Computed values

Sn2RbCsAs2 in P3m1; r²SCAN+rVV10; electron density-of-states effective mass 0.13 mₑ; effective density of states in the conduction band at 300 K 1.2e+18 cm⁻³; energy of the next conduction band above the lowest one 0.50 eV; effective mass (holes) 0.37 mₑ; hole DOS mass mdh 0.98 mₑ; effective DOS Nv (T = 300 K) 2.4e+19 cm⁻³
Ag2Zn(CO3)2 in R-3; r2SCAN; electron density-of-states effective mass 0.68 mₑ; effective density of states in the conduction band at 300 K 1.4e+19 cm⁻³; energy of the next conduction band above the lowest one 2.03 eV; effective mass (holes) 6.1 mₑ; hole DOS mass mdh 11 mₑ; effective DOS Nv (T = 300 K) 9.7e+20 cm⁻³
Y3Ba2Si2O8F5 in Pba2; r2SCAN; electron density-of-states effective mass 0.58 mₑ; effective density of states in the conduction band at 300 K 1.1e+19 cm⁻³; energy of the next conduction band above the lowest one 0.47 eV; effective mass (holes) 7.5 mₑ; hole DOS mass mdh 11 mₑ; effective DOS Nv (T = 300 K) 9.3e+20 cm⁻³
SnGaSrH in P3m1; r2SCAN; electron density-of-states effective mass 1.9 mₑ; effective density of states in the conduction band at 300 K 6.5e+19 cm⁻³; energy of the next conduction band above the lowest one 0.67 eV; effective mass (holes) 0.18 mₑ; hole DOS mass mdh 0.37 mₑ; effective DOS Nv (T = 300 K) 5.6e+18 cm⁻³
Ti6Bi7BaO24 in P1; r2SCAN; electron density-of-states effective mass 1.9 mₑ; effective density of states in the conduction band at 300 K 6.6e+19 cm⁻³; separation between the lowest conduction band and the next one of the same spin 2.44 eV; energy distance to the bottom of the conduction band of opposite spin 2.44 eV; effective mass (holes) 4.4 mₑ; hole DOS mass mdh 2.3 mₑ
AcAg2NaF8 in I422; r2SCAN; electron density-of-states effective mass 23 mₑ; effective density of states in the conduction band at 300 K 2.8e+21 cm⁻³; separation between the lowest conduction band and the next one of the same spin 0.00 eV; effective mass (holes) 29 mₑ; hole DOS mass mdh 19 mₑ; effective DOS Nv (T = 300 K) 2e+21 cm⁻³
SnPb2SrCl8 in Pmmm; r²SCAN+rVV10; electron density-of-states effective mass 0.49 mₑ; effective density of states in the conduction band at 300 K 8.7e+18 cm⁻³; energy of the next conduction band above the lowest one 0.50 eV; effective mass (holes) 2.6 mₑ; hole DOS mass mdh 3.5 mₑ; effective DOS Nv (T = 300 K) 1.6e+20 cm⁻³
Al2MnCa2Si3O13 in P21/m; r²SCAN+U; electron density-of-states effective mass 11 mₑ; effective density of states in the conduction band at 300 K 9.1e+20 cm⁻³; separation between the lowest conduction band and the next one of the same spin 0.02 eV; energy distance to the bottom of the conduction band of opposite spin 0.53 eV; effective mass (holes) 19 mₑ; hole DOS mass mdh 17 mₑ
CuGeO3 in R-3; r2SCAN; electron density-of-states effective mass 5.4 mₑ; effective density of states in the conduction band at 300 K 3.1e+20 cm⁻³; separation between the lowest conduction band and the next one of the same spin 0.00 eV; effective mass (holes) 27 mₑ; hole DOS mass mdh 12 mₑ; effective DOS Nv (T = 300 K) 1.1e+21 cm⁻³
U2CmO6 in Cc; r²SCAN+U; electron density-of-states effective mass 14 mₑ; effective density of states in the conduction band at 300 K 1.3e+21 cm⁻³; separation between the lowest conduction band and the next one of the same spin 0.00 eV; energy distance to the bottom of the conduction band of opposite spin 0.39 eV; effective mass (holes) 6.2 mₑ; hole DOS mass mdh 3.7 mₑ
Bi3Ca6As in P21/c; r²SCAN+rVV10; electron density-of-states effective mass 0.16 mₑ; effective density of states in the conduction band at 300 K 1.6e+18 cm⁻³; energy of the next conduction band above the lowest one 0.11 eV; effective mass (holes) 0.82 mₑ; hole DOS mass mdh 0.92 mₑ; effective DOS Nv (T = 300 K) 2.2e+19 cm⁻³
C13H9AlBCl6N in P-1; r²SCAN+rVV10; electron density-of-states effective mass 3.9 mₑ; effective density of states in the conduction band at 300 K 1.9e+20 cm⁻³; energy of the next conduction band above the lowest one 0.11 eV; effective mass (holes) 3.3 mₑ; hole DOS mass mdh 3.8 mₑ; effective DOS Nv (T = 300 K) 1.9e+20 cm⁻³